First-principles data

Task: estimate the DD-PBE0 on HSE06 geometries result for the Fᵢ–Li_Ga center in wurtzite gallium nitride (P6₃mc) (charge -2, spin 1/2, about Cs symmetry, nucleus: Ga with 4 N at 1.95 to 1.97 Å, 2.66 Å from the atom with the most spin).
Answer: ⁶⁹Ga quadrupolar coupling constant CQ 6.61 MHz and atomic spin population (Voronoi partitioning) 0.000 electrons

Task: estimate the PBEsol on HSE06 geometries result for the Zr_Ga–Ca_Ga center in monoclinic gallium oxide (charge +1, spin 1/2, on the Ga site with 6 O at a mean 2.00 Å and the Ga site with 6 O at a mean 2.00 Å, about C1 symmetry, nucleus: Ga with 4 O at 1.80 to 1.91 Å, 1.91 Å from the atom with the most spin).
Answer: ⁶⁹Ga quadrupolar coupling constant CQ 28.6 MHz and atomic spin population (Voronoi partitioning) -0.003 electrons